Computed values

At the r2SCAN+rVV10 level, a disordered solid solution of Ru0.367Hg0.633S (F-43m, #216) (remark: The cell didn't keep the structure that is given, since its atoms moved up to 1.6 Å from their sites, so its values are those of a distorted form) shows an enthalpy of formation of -0.11 eV atom⁻¹.
When SnS (Pnma) is measured, the formation enthalpy is -100 kJ/mol (298 K). At the r2SCAN+rVV10 level, orthorhombic SnS (stannous sulfide) (Cmc2_1, #36) shows an enthalpy of formation of -0.52 eV atom⁻¹.
According to DFT-r2SCAN, a disordered solid solution of RuGe0.5Si0.5 (P2_13, #198) has an enthalpy of formation of -0.45 eV atom⁻¹.
According to r2SCAN+U, a disordered solid solution of Sr2V0.25Mn0.75O4 (I4/mmm, #139) has an enthalpy of formation of -2.81 eV atom⁻¹.
At the r2SCAN+rVV10 level, orthorhombic AlGaS3 (Cmc2_1, #36) shows an enthalpy of formation of -1.03 eV atom⁻¹.
According to DFT-r2SCAN, hexagonal GaTa3C2 (P6_3/mmc, #194) has an enthalpy of formation of -0.64 eV atom⁻¹.
At the r2SCAN+U level, monoclinic ZnNi2O5 (C2/m, #12) shows an enthalpy of formation of -0.85 eV atom⁻¹.
According to r2SCAN+rVV10, a disordered solid solution of GeS0.75Se1.25 (Fdd2, #43) has an enthalpy of formation of -0.33 eV atom⁻¹.
According to r2SCAN+rVV10, a disordered solid solution of Sn0.128W0.872S2 (R3m, #160) (remark: The semilocal gap was 0.05 eV narrower at other k-points than at the end members' valleys, so the gap is too wide by about that) has an enthalpy of formation of -0.73 eV atom⁻¹.
In the lab, ZnF2 (P42/mnm) shows a formation enthalpy of -764.4 kJ/mol (298 K, fluorine bomb calorimetry). At the DFT-r2SCAN level, ZnF2 (Pbcn) shows an enthalpy of formation of -2.59 eV atom⁻¹.
According to DFT-r2SCAN, wurtzite-stannite CdCu2SiSe4 has an enthalpy of formation of -0.47 eV atom⁻¹.
According to r2SCAN+rVV10, monoclinic AuBa2 (C2/m, #12) has an enthalpy of formation of -0.52 eV atom⁻¹.
According to DFT-r2SCAN, a disordered solid solution of Fe0.767Co0.233Al (Pm-3m, #221) has an enthalpy of formation of -0.26 eV atom⁻¹.
According to r2SCAN+rVV10, monoclinic TaPNCl7 (P2_1/c, #14) has an enthalpy of formation of -1.26 eV atom⁻¹.
According to r2SCAN+rVV10, trigonal ZnS2O6Cl2 (P-3, #147) has an enthalpy of formation of -1.30 eV atom⁻¹.
According to DFT-r2SCAN, a disordered solid solution of Ni3Ge0.5Ga0.5 (Pm-3m, #221) has an enthalpy of formation of -0.26 eV atom⁻¹.